formula; symmetry; functional; net magnetization [μB per atom]
F7MoNO; P-1, triclinic; r2SCAN+rVV10; 0.00
Ir8Lu3MgSc4; Pm-3m, cubic; DFT-r2SCAN; 0.00
ClOSb; P4/nmm, tetragonal; r2SCAN+rVV10; 0.00
AlLiN8Si3W2; P63/mmc, hexagonal; DFT-r2SCAN; 0.00
H13LiMg4Ru2; P63/mmc, hexagonal; r2SCAN+rVV10; 0.00
MgTiNbN3; P63mc; DFT-r2SCAN; 0.00
IMoNaO6; P21212, orthorhombic; r2SCAN+rVV10; 0.00
CrFGaO4V; C2/m, monoclinic; r2SCAN+U; 0.00
Hg2SeS; Pna21; DFT-r2SCAN; 0.00
KO3Te; I4, tetragonal; DFT-r2SCAN; 0.00
Bi3LaNb2O11PbTe; C2/m, monoclinic; DFT-r2SCAN; 0.00
Al2IrRe2; I4/mmm, tetragonal; DFT-PBEsol; 0.00